First-principles data

formula, case, method, remark, free energy of adsorption with harmonic vibrational contributions at 200 °C and 10 Pa [eV], free energy of adsorption with harmonic vibrational contributions at 300 °C and 10 Pa [eV], free energy of adsorption with harmonic vibrational contributions at 400 °C and 10 Pa [eV]
MoBr4 adsorbed on Mo(110), -, rev-vdW-DF2, "this method missed its lab check on binding energies; some starts fell apart, so it may be short-lived", -4.94, -4.66, -4.37
single-atom Zn adsorbate on the Cu(111) facet, -, r²SCAN+rVV10//rev-vdW-DF2, the same calculation in rev-vdW-DF2 missed its lab check on binding energies, -0.58, -0.38, -0.19
CO2 adsorbed on Ni-terminated δ-Ni2Si(100) (axes b < a < c), -, r²SCAN+rVV10//rev-vdW-DF2, the same calculation in rev-vdW-DF2 missed its lab check on binding energies, 0.48, 0.71, 0.95
CH2NH adsorbed on Si-terminated C54-TiSi2(111), -, rev-vdW-DF2, this method missed its lab check on binding energies, -0.42, -0.14, 0.13
adsorbed CH3CH2NHCH3 on Rh(111), -, optB88-vdW//rev-vdW-DF2, the same calculation in rev-vdW-DF2 missed its lab check on binding energies, -0.17, 0.10, 0.36
CH4 adsorbed on Al-terminated Al3Ti(110), -, rev-vdW-DF2, this method missed its lab check on binding energies, 0.68, 0.83, 0.98
WOI4 adsorbed on Si-terminated tetragonal WSi2(112), -, r²SCAN+rVV10//rev-vdW-DF2, "the same calculation in rev-vdW-DF2 missed its lab check on binding energies; the surface itself rearranges; some starts fell apart, so it may be short-lived", -2.64, -2.35, -2.06
SiBr3I on the Mo/Si-terminated (110) surface of tetragonal MoSi2, -, rev-vdW-DF2, this method missed its lab check on binding energies, -1.43, -1.17, -0.91
SiCl3I adsorbed on Si-terminated PtSi(011) (axes b < a < c), -, r²SCAN+rVV10//rev-vdW-DF2, the same calculation in rev-vdW-DF2 missed its lab check on binding energies, 0.75, 1.00, 1.25
SiH3N(C(CH3)(NCH3))(CH3) adsorbed on a cobalt/silicon-terminated CoSi(100) slab, -, optB88-vdW//rev-vdW-DF2, "the same calculation in rev-vdW-DF2 missed its lab check on binding energies; some starts fell apart, so it may be short-lived", -1.03, -0.70, -0.37
atomic F adsorbed on Si-terminated IrSi(011) (axes b < a < c), -, optB88-vdW//rev-vdW-DF2, the same calculation in rev-vdW-DF2 missed its lab check on binding energies, -4.45, -4.24, -4.04
AlClI2 adsorbate on Al-terminated γ-TiAl (110), -, r²SCAN+rVV10//rev-vdW-DF2, the same calculation in rev-vdW-DF2 missed its lab check on binding energies; the slab's lower magnetic state isn't used, -0.98, -0.71, -0.44
tmeda adsorbed on Ni/Si-terminated NiSi(010) (axes b < a < c), tmeda: tetramethylethylenediamine, r²SCAN+rVV10//rev-vdW-DF2, the same calculation in rev-vdW-DF2 missed its lab check on binding energies, -0.32, -0.01, 0.29
HCN on the Si-terminated (111) surface of CoSi2, -, r²SCAN+rVV10//rev-vdW-DF2, the same calculation in rev-vdW-DF2 missed its lab check on binding energies, -0.36, -0.10, 0.16
SiBrCl3 adsorbed on Si-terminated HfSi(210) (axes b < c < a), -, r²SCAN+rVV10//rev-vdW-DF2, the same calculation in rev-vdW-DF2 missed its lab check on binding energies, 0.49, 0.73, 0.98
Al(C2H5)2(acetylacetonate) adsorbed on Al/Ni-terminated NiAl(110), acac: acetylacetonate, rev-vdW-DF2, this method missed its lab check on binding energies, 0.55, 0.89, 1.23
SiF2 adsorbed on the Si/Ti-terminated Ti5Si3(0001) surface, -, RPBE//rev-vdW-DF2, the same calculation in rev-vdW-DF2 missed its lab check on binding energies; the program warned about an electronic state, -0.60, -0.33, -0.07
atomic Cl adsorbed on Al-terminated θ-CuAl2(001), -, rev-vdW-DF2, this method missed its lab check on binding energies, -2.95, -2.75, -2.56
SiI3N(C(CH3)(NCH3))(CH3) adsorbed on Ru/Si-terminated CsCl-type RuSi(110), -, rev-vdW-DF2, "this method missed its lab check on binding energies; a lower, chelated state may have been missed", 0.48, 0.81, 1.14
H2O adsorbed on Al/Sc-terminated Al3Sc(111), -, rev-vdW-DF2, this method missed its lab check on binding energies, 0.28, 0.48, 0.68
C2H6 adsorbed on Si-terminated NiSi2(111), -, r²SCAN+rVV10//rev-vdW-DF2, the same calculation in rev-vdW-DF2 missed its lab check on binding energies, 0.74, 0.92, 1.10
Al(C2H5)2(CH3O) on the Al-terminated (110) surface of Al3Ta, -, r²SCAN+rVV10//rev-vdW-DF2, "the same calculation in rev-vdW-DF2 missed its lab check on binding energies; some starts fell apart, so it may be short-lived", -0.89, -0.59, -0.29
CH2CNH on the Al-terminated (100) surface of RuAl, -, optB88-vdW//rev-vdW-DF2, the same calculation in rev-vdW-DF2 missed its lab check on binding energies, -1.11, -0.82, -0.54
CH4 on the Si-terminated (110) surface of Mo5Si3, -, optB88-vdW//rev-vdW-DF2, the same calculation in rev-vdW-DF2 missed its lab check on binding energies, 0.60, 0.75, 0.90
adsorbed W(CH3)6 on W(110), -, rev-vdW-DF2, this method missed its lab check on binding energies, 0.36, 0.61, 0.86
AlCpI2 adsorbed on Al/Ir-terminated IrAl(110), -, RPBE//rev-vdW-DF2, "the same calculation in rev-vdW-DF2 missed its lab check on binding energies; some starts fell apart, so it may be short-lived", -0.12, 0.21, 0.53
CO on the Si-terminated (10-12) surface of TaSi2, -, r²SCAN+rVV10//rev-vdW-DF2, the same calculation in rev-vdW-DF2 missed its lab check on binding energies, -0.35, -0.12, 0.11
surface-bound cyclo[CH(SiI3)CHCHCHCH] on the Si-terminated RhSi(011) slab (MnP-type bulk cell with b < a < c), -, rev-vdW-DF2, this method missed its lab check on binding energies, -0.32, 0.01, 0.34
NiCp(NO) adsorbed on Ni(111), -, RPBE//rev-vdW-DF2, the same calculation in rev-vdW-DF2 missed its lab check on binding energies, 0.75, 1.01, 1.28
MeCpH adsorbed on Ru(0001), MeCpH: 1-methylcyclopentadiene, r²SCAN+rVV10//rev-vdW-DF2, the same calculation in rev-vdW-DF2 missed its lab check on binding energies, -1.40, -1.11, -0.82